DFT results

According to optB86b-vdW, monoclinic ordered Sn0.5Ge0.5 [No. 12] (biaxial ε_∥ = +1.5%, (001) plane) has a total density of states (TDOS) at E_F of 0.535 states/eV per atom, a strain energy of 3.606 meV atom⁻¹ and a mean in-plane stress (negative in compression) of 1.599 GPa.
At the PET-OMat-S (machine-learned potential) level, PdCo3Si4 [Pm] shows a K_0 of 175 GPa.